DFT results

wurtzite InAs(10-10) surface in P63mc, 14.9 Å thick
functional: GGA-PBEsol
surface energy: 0.47 J/m²
experiment: InAs (F-43m): surface energy 0.43 J/m² (single crystal, (110) face, indentation)